Computed values

orthorhombic Sc2CuZn [Cmcm] by r²SCAN (remark: metallic, and in good metals electrons carry most of the heat) -> bulk-to-shear modulus ratio 2.11, vl 5.25 km/s, S-wave velocity VS 2.83 km/s, Debye velocity 3.16 km/s, θ_Debye 361 K, κL,min 0.89 W/m·K
monoclinic Ba2CeReO6 [C2/m] by r2SCAN+U -> conduction-band effective mass 10.00 mₑ
KNaPt(CN)4·3H2O [Cc] by r2SCAN+rVV10 -> hole mass parallel to the c-axis 0.12 mₑ
monoclinic Y2CoNiSn4 [Pm] by r²SCAN -> magnetization M 0.0 μB/atom
orthorhombic CaY2AgAu2Al3 [Amm2] by r²SCAN -> occupation n_4d per Y atom 2.1, occupied Y 4d band center relative to the Fermi level -2.37 eV, occupation n_4d per Ag atom 9.7, occupied Ag 4d band center relative to the Fermi level -5.77 eV, occupation n_5d per Au atom 9.6, occupied Au 5d band center relative to the Fermi level -5.23 eV
triclinic Cs2SnTe3 [P-1] by r2SCAN+rVV10 -> occupation n_5p per Cs atom 6.0, centre of gravity of the occupied Cs 5p states with respect to the top of the valence band -8.05 eV, occupation n_5s per Sn atom 1.3, centre of gravity of the occupied Sn 5s states with respect to the top of the valence band -7.52 eV, occupation n_5p per Sn atom 2.3, occupation n_5s per Te atom 1.8
monoclinic Y2CrMnSi2C [Cm] by r²SCAN -> magnetization M 0.0 μB/atom
C16H12N2O8Zn [Fdd2] by r2SCAN+rVV10 -> elastic tensor component C44 15.7 GPa, elastic tensor component C55 1.2 GPa, elastic tensor component C66 4.4 GPa
tetragonal YHfSb [P4/nmm] by r2SCAN+rVV10 -> formation energy from the elements -0.9 eV/atom
monoclinic Y3Ni2Ge4 [C2/m] by r²SCAN -> occupation n_4p per Ge atom 3.1, occupied Ge 4p band center relative to the Fermi level -2.95 eV
monoclinic Ta6C5 [C2/m] by r²SCAN -> Im ε_inter at ħω = 3 eV 14, Im ε_inter at ħω = 5 eV 10
Ga2Sn2Bi [P4/mbm] by r2SCAN+rVV10 -> N(EF) including spin-orbit coupling 0.41 per eV per atom
monoclinic Ca2Pd2P [C2/c] by r²SCAN -> Im ε_inter at ħω = 3 eV 9.8, Im ε_inter at ħω = 5 eV 7.2
hexagonal Ba3Fe2PtO9 [P6_3mc] by r2SCAN+U -> conduction-band effective mass 2.50 mₑ
monoclinic Pd2AuBr6 [C2/m] by r2SCAN+rVV10 shifted to the HSE06 gap -> calculated absorption onset relative to the band gap 0.18 eV, direct optical absorption onset E_onset at 10 μm⁻¹ 1.29 eV, coefficient of direct absorption for 589 nm light 9.7 per μm, η_max of an ideal 0.5 μm thick solar cell (direct transitions only) 27.4 %
orthorhombic Sr2NbWN5 [Cmc2_1] by r²SCAN -> formation energy from the elements -1.1 eV/atom
cubic ScRhPdSn [F-43m] by r²SCAN -> PDOS(EF) of scandium 3d orbitals per eV per atom of Sc 0.50, PDOS(EF) of rhodium 4d orbitals per eV per atom of Rh 0.72, PDOS(EF) of palladium 4d orbitals per eV per atom of Pd 0.32, PDOS(EF) of tin 5s orbitals per eV per atom of Sn 0.052, PDOS(EF) of tin 5p orbitals per eV per atom of Sn 0.51
monoclinic Ca2CoTiO6 [P2_1/c] by r2SCAN+U shifted to the HSE06 gap -> refractive index at 589 nm in a direction 6° from the a axis 2.94, refractive index at 589 nm nearly normal to the ab plane 2.97, index of refraction along b at a wavelength of 589 nm 3.00
orthorhombic PbLu2S4 [Pnma] by r²SCAN -> average Bader volume of Pb 23.7 Å³, average Bader volume of Lu 13.8 Å³, average Bader volume of S 28.4 Å³
Na2ErBiS4 [P2/m] by r²SCAN (remark: 4f levels left out) -> calculated Eg 2.4 eV
hexagonal WRu3 [P6_3/mmc] by r²SCAN -> CIELAB lightness 83, colour parameter a* 0.00, b* 0.00, CIE 1976 a,b chroma 0.00
orthorhombic CoIr3 [Pmm2] by r²SCAN -> unscreened free-electron (Drude) plasma energy 6.22 eV, smallest eigenvalue of the unscreened plasma frequency tensor 5.76 eV, negative of the ratio of the real to the imaginary part of the permittivity at 633 nm 0.27, solar-weighted absorptance of an optically thick sample 29 %, visible light transmittance of a 10 nm film 10 %, spectral width of the indefinite-permittivity range 0.00 eV
tetragonal Ta5CrFe4 [P4/mmm] by r²SCAN -> Im ε_inter at ħω = 3 eV 21, Im ε_inter at ħω = 5 eV 15
tetragonal Sc2Mg2Cu2AgZn [P-4m2] by r²SCAN -> bulk resistivity times mean free path along the axis where the product is largest 12.1 ×10⁻¹⁶ Ω m²
monoclinic KMgCrTe3 [P2_1/m] by r2SCAN+rVV10 -> occupation n_5p per Te atom 4.9, centre of gravity of the occupied Te 5p states with respect to the top of the valence band -2.60 eV
monoclinic YBi3Se6 [P2_1/m] by r2SCAN+rVV10 -> bulk modulus B0 41 GPa
orthorhombic Sr2NpO4 [Pbam] by r²SCAN -> neptunium site moment 2.56 Bohr magnetons
C20H20S2 [P-1] by r2SCAN+rVV10 shifted to the HSE06 gap -> refractive index at 589 nm in a direction 40° from the a axis 1.61, refractive index at 589 nm for light polarized at 25° to b 2.02, refractive index at 589 nm in a direction 52° from the a axis 2.34
monoclinic C10H18CaCl2F2N2O4 [P2_1] by r2SCAN+rVV10 -> nearest-neighbour O–H distance 0.97 Å, nearest-neighbour N–H distance 1.02 Å, nearest-neighbour C–H distance 1.08 Å, nearest-neighbour C–O distance 1.24 Å, minimum C–C interatomic distance 1.32 Å, nearest-neighbour C–F distance 1.32 Å
triclinic SrCo2SbF8 [P-1] by r2SCAN+U -> PDOS(EF) of strontium 4d orbitals per eV per atom of Sr 0.018, PDOS(EF) of cobalt 3d orbitals per eV per atom of Co 3.01, PDOS(EF) of antimony 5s orbitals per eV per atom of Sb 0.003, PDOS(EF) of antimony 5p orbitals per eV per atom of Sb 0.12, PDOS(EF) of fluorine 2p orbitals per eV per atom of F 0.023
monoclinic Y2Ag2Se3S [Cm] by r²SCAN -> elastic tensor component C46 -1.2 GPa
rhombohedral Ta5Ga2C3 [R-3m] by r²SCAN -> formation energy from the elements -0.6 eV/atom